First-principles data

| Crystal | Case | Theory | Remark | Result |
|---|---|---|---|---|
| H adatom on the Rh(111) surface with an initial Si areal density of 15.9 nm⁻² | 1.57 nm² cell | r2SCAN+rVV10//rev-vdW-DF2 | the same calculation in rev-vdW-DF2 missed its lab check on clean surfaces; the slab's lower magnetic state isn't used | formation energy relative to H2(g) -0.18 eV |
| an interstitial N2 molecule in amorphous In-Ga-Zn oxide (In:Ga:Zn = 2:3:1) | at a site beside a void where it rests at charge 0 as an N2 molecule, with N bonded to no metal, and N bonded to no metal, Fermi level at the conduction band minimum, against N2 gas | HISS | a learned potential made the glass; not checked against measurements; without dispersion; one site in one model | energy required to form the defect in charge state 0 0.17 eV |